DFT results

initially bare TiN(100), after adsorbing 1.4 O per nm², reaction 1/2 O2(g) → O(surface), 0.71 nm² cell; RPBE//r2SCAN+rVV10 (remark: not checked against measurements; a rebuilt layer, which a real surface needn't reach); mean reaction energy (from zero up to this coverage): -2.90 eV
atomic O adsorbed on GaN(0001), with three F for every four top Ga atoms, surface coverage 0.95 /nm²; rev-vdW-DF2//r2SCAN+rVV10 (remark: not checked against measurements; the slab has an unscreened polarization field; a bond of the surface opens); adsorption energy (negative if bound): -2.99 eV; adsorption energy (against half a free O2 molecule): 0.09 eV
gaseous IrCp(CO)(PF3)⁻, doublet, anion of: carbonyl(cyclopentadienyl)(trifluorophosphine)iridium; ωB97X-D3(BJ); Hirshfeld spin population on the carbonyl ligand: 0.19; Hirshfeld spin population on the trifluorophosphine ligand: 0.14
antipolar orthorhombic Pbca HfO₂ with a cerium cation fraction of 3.12%, relaxed lattice parameters and positions (zero stress), one Hf₃₁CeO₆₄ SQS, no configurational averaging; r2SCAN+rVV10; shortest edge of the pseudocubic cell: 5.007 Å; middle edge of the pseudocubic cell: 5.061 Å; longest edge of the pseudocubic cell: 5.229 Å
bare AlN(101̄0) surface, W atom (in F4W; bonded to 4 F, and to 2 N of the surface) of reacted WF6 (split into F4W (on Al and N) and 2 × F (on Al)), at a coverage of 1.08/nm²; r2SCAN ΔSCF on r2SCAN+rVV10 geometries (remark: not checked against measurements; other products may be lower; less sure, as electrons probably drifted into a level that the hole pulls down; less sure for a transition metal in a compound); core-level W 4f7/2 binding-energy shift (relative to W bonded to 6 F in gaseous WF6): -5.79 eV; final-state (screening) part of the W 4f7/2 shift (relative to W bonded to 6 F in gaseous WF6): -2.34 eV
β-Si₃N₄(0001) with 6.0 NH₂/nm² and 6.0 NH/nm², band of the symmetric N-H stretch of hydrogen-bonded NH2 bonded to two Si (one mode per cell) at the reacting site after the step N-MoF5* + NH3 → N-MoF4(NH2)* + HF (earlier: MoF6 binds at N-H and loses F as HF; one surface proton had also moved), slab model with a cell area of 1.5 nm²; rev-vdW-DF2 (remark: such values missed their lab check in r2SCAN+rVV10; the product may have lower forms); harmonic wavenumber: 2915 cm-1
hydroxylated m-HfO₂(1̄11) with 2.3 terminal OH, 2.3 bridging OH and 2.3 adsorbed H₂O per nm², band of the O-H stretch of OH bonded to Hf (3 modes per cell), slab model with a cell area of 1.3 nm²; rev-vdW-DF2 (remark: such values missed their lab check in r2SCAN+rVV10); harmonic wavenumber (intensity-weighted mean): 3669 cm-1
gaseous CoCp2, name: bis(cyclopentadienyl)cobalt; ωB97M-V without VV10//ωB97X-D3(BJ) (remark: not checked against measurements; a ground state's spin is unsure); mean static electronic polarizability: 18.7 Å³